* gas-phase abstraction Rh(EtCp)(cod) + CH3 → Rh(cyclo[CH2CH2CHCHCH2CHCHCH])(EtCp) + CH4, cod: 1,5-cyclooctadiene: transition-state theory with Eckart tunneling on PW6B95-D3(BJ)//ωB97X-D3(BJ) (remark: not checked against measurements) log10(k_∞/cm³ molecule⁻¹ s⁻¹) at 100 °C -16.0, log10(k_∞/cm³ molecule⁻¹ s⁻¹) at 200 °C -15.5, log10(k_∞/cm³ molecule⁻¹ s⁻¹) at 300 °C -15.1, log10(k_∞/cm³ molecule⁻¹ s⁻¹) at 400 °C -14.8
* β-Si3N4 (P63/m, no. 176), oxygen–magnesium complex (O_{i}–Mg_{Si}), charge -1, spin 1/2, about Cs symmetry, nucleus: O with 1 N at 1.34 Å and 1 Mg at 2.25 Å, part of the defect and with the most spin: DD-PBE0 on HSE06 geometries isotropic ¹⁷O hyperfine constant A_iso -39.5 MHz, A_dip(¹⁷O) (A∥ = A_iso + 2A_dip) -102 MHz, ¹⁷O nuclear quadrupole coupling e²Qq/h 16.7 MHz, N↑ − N↓ in the atom's Voronoi cell 0.596 electrons